| formula | space group | case | theory | remark | result |
|---|---|---|---|---|---|
| barium aluminum niobate | Fm-3m | +2.4% strain along [111], no Poisson relaxation | DFT-PBEsol | - | energy relative to the unstrained structure 7.382 meV atom⁻¹; axial stress under uniaxial loading (tensile positive) 7.709 GPa |
| BaSc2O2 | I4/mmm | - | r²SCAN-L | - | V/N 24 Å^3/atom |
| Cs4NaLi3Se4 | I-42m | - | DFT-PBEsol | - | total (electronic + ionic) dielectric constant 10 |
| B2AsSb | P-4m2 | - | PET-OMat-S (machine-learned potential) | - | V/N 16 Å^3/atom |
| Al3BNP3 | Cm | P = 2 GPa | DFT-r2SCAN | - | wavenumber of the lowest-lying optical phonon at the Brillouin zone centre (negative if imaginary) 117.2 cm⁻¹ |
| PtNO2F6 | Cmmm | at 2 GPa | r²SCAN+D3(BJ) | - | lattice constant b 6.794 Å; lattice parameter c 5.468 Å; mass density 4.975 g/cm^3; mean nearest-neighbour (NN) spacing 1.658 Å; minimum first-shell distance around F 1.881 Å; maximum distance from F to its first-shell neighbors 1.898 Å |
| Ga2AlSbAs2 | C222 | - | DFT-PBEsol | - | V/N 20 Å^3/atom |
| Ni3PdC | Pm-3m | - | DFT-PBEsol | - | calculated energy band gap 0.0 eV |
| Al4PAs2Sb | R3m | P = 1.5 GPa | mTASK | - | calculated lowest direct band-gap energy E_dir 2.311 eV |
| Ti3ZnC | P6_3/mmc | - | rMS-RPBEl | - | density of states within about 0.2 eV of the Fermi energy 0.749 states/eV per atom |
| In7As2Bi5 | R3m | - | DFT-r2SCAN | - | mass density 6.670 g/cm^3; mean nearest-neighbour (NN) spacing 2.803 Å; a 4.646 Å; lattice parameter c 79.84 Å; average nearest-neighbor distance at the 4-coordinate Bi site 2.891 Å |
| ScInN2 | I41/amd | at 2.5 GPa | DFT-r2SCAN | without LO-TO splitting | ω_max(Γ) 531 cm⁻¹ |
| MgAg2Cu | I4/mmm | - | EAM (force field) | - | elastic constant C44 39.21 GPa; VRH Poisson's ratio 0.411; isotropic aggregate VP 4.099 km/s; aggregate shear-wave velocity VS 1.592 km/s; Debye temperature ΘD from the average sound velocity 208.8 K |
| Co2ZnGe | Cmmm | - | MACE-MPA-0 (machine-learned potential) | - | maximum zone-centre vibrational frequency of the computational cell 247.8 cm⁻¹ |
| La4Pt2CuAg5 | Fmm2 | - | HISS | - | density of states within about 0.4 eV of the Fermi energy 0.545 states/eV per atom |
| Cu2CdPbS4 | I-42m | - | DFT-PBEsol | - | incompressibility 68 GPa |